First-principles data

RPBE//r2SCAN+rVV10 gives the reaction O-H* + TiCl4 → O-TiCl3* + HCl (first ligand exchange) on OH-terminated amorphous Ta₂O₅ (4.7 OH/nm²) (1.27 nm² simulation cell) (remark: r2SCAN+rVV10 missed its lab check on barriers; a lower path may exist; one patch of a glass that a learned potential made) an activation barrier (from the adsorbed state) of 0.25 eV, a transition-state energy (relative to the separated reactants) of 0.36 eV, a reverse barrier (from the adsorbed products) of 0.60 eV and an overall barrier (largest rise from any state to a later one, desorption included) of 0.36 eV.